Computed values

tetragonal Mg-Ti-Rh compound Mg3TiRh4 (space group P4/mmm, No. 123), platinum substituting for rhodium (Pt_Rh), 1 in every 16 substituted by r²SCAN → ΔE_sub -0.83 eV
hexagonal francium zinc arsenide FrZnAs (space group P-6m2, No. 187), gallium substituting for zinc (Ga_Zn), 1 in every 12 substituted by r²SCAN+rVV10 → ΔE_sub 0.67 eV
orthorhombic Hg4 S1 Se3 (space group Pmm2, No. 25), phosphorus substituting for selenium (P_Se) (site 1 of 2), 1 in every 12 substituted by TM (remark: doubtful: it includes the strain energy of another functional's geometry) → ΔE_sub 1.23 eV
As2 Se3, bromine substituting for selenium (Br_Se) (3-fold site) in a sheet, 1 in every 27 substituted by LDA (remark: doubtful: it includes the strain energy of another functional's geometry) → ΔE_sub 0.59 eV